CuFeSe2 (space group P4/nmm), Co substituting for Cu, 12.5% Co / rev-vdW-DF2 / DOS within ~0.4 eV of E$_F$ 0.875 states/eV per atom / electron spin polarization in an energy window around E$_F$ -9.43 % / net spin magnetisation per cell 2.96 μ_B / largest atomic spin magnetic moment 1.480 μ_B
IrPtSi$_2$ (space group P2$_1$/m), neutral Pt-on-Ir antisite defect, 32-atom cell / PW91 / DOS within ~0.4 eV of E$_F$ 0.172 states/eV per atom
WSiGe (space group Cmmm), As substituting for Si, 1 in 12 / DFT (PBE) / DOS within ~0.4 eV of E$_F$ 0.211 states/eV per atom
L12 Ag$_3$Au / PW91 / DOS within ~0.4 eV of E$_F$ 0.268 states/eV per atom
Hf$_5$ZrN$_6$ (space group P2/m) / r2SCAN meta-GGA / DOS within ~0.4 eV of E$_F$ 0.290 states/eV per atom
211 MAX phase Zr$_2$AlC / TPSS / DOS within ~0.4 eV of E$_F$ 0.386 states/eV per atom
LaPd$_2$Sb$_2$ (space group P4/nmm), neutral vacancy on the Sb sublattice (4-fold site), 30-atom cell / DFT (PBEsol) / DOS within ~0.4 eV of E$_F$ 0.446 states/eV per atom
BaPbNb2O6 (space group P4/mmm) / DFT (PBEsol) / DOS within ~0.4 eV of E$_F$ 0.302 states/eV per atom